When a Ga atom (bonded to 5 O; 2.41 Å from the defect) at an O vacancy holding two H (charge 0; as two H on metals; the missing O was bonded to 2 Ga; nearest metals Ga at 1.7 Å, Ga at 1.9 Å, Ga at 2.6 Å, In at 3.4 Å and In at 3.5 Å) in amorphous In-Ga mixed oxide with a molar In-to-Ga ratio of 1:2 is calculated with HSE06 on r2SCAN geometries (remark: such values missed their lab check; a learned potential made the glass; includes a lasting rearrangement of the glass), the nuclear quadrupole coupling constant C_Q of ⁷¹Ga is 18.3 MHz.

We ran DFT-r2SCAN on a Ga atom (bonded to 5 O at 1.87 to 2.34 Å) in Ga2O3 in the amorphous phase (pristine, quenched model 5) (remark: such values missed their lab check; a learned potential made the glass) and found that its nuclear quadrupole coupling constant C_Q of ⁷¹Ga is 14.3 MHz and its asymmetry η_Q of the quadrupole coupling tensor is 0.30.

When a Ga atom (bonded to 5 O; 3.33 Å from the defect) at an O vacancy (charge 0; the missing O was bonded to 3 In and 1 Zn; nearest metals Zn at 1.9 Å, In at 1.9 Å, In at 2.1 Å, In at 2.3 Å and Ga at 3.3 Å) in amorphous In-Ga-Zn-O (In:Ga:Zn = 2:1:3) is calculated with LAK on r2SCAN geometries (remark: such values missed their lab check; a learned potential made the glass), the nuclear quadrupole coupling constant C_Q of ⁷¹Ga is 11.5 MHz.

When a Ga atom (bonded to 4 O; 3.74 Å from the defect) at interstitial H (charge -1; as H on metal; nearest metals Zn at 1.7 Å, Zn at 1.7 Å, In at 3.2 Å, In at 3.2 Å and Zn at 3.5 Å) in amorphous In-Ga-Zn-O (In:Ga:Zn = 2:1:2) is calculated with DFT-r2SCAN (remark: such values missed their lab check; a learned potential made the glass; usually not the lowest form at this charge), the nuclear quadrupole coupling constant C_Q of ⁷¹Ga is 17.7 MHz and the asymmetry η_Q of the quadrupole coupling tensor is 0.31.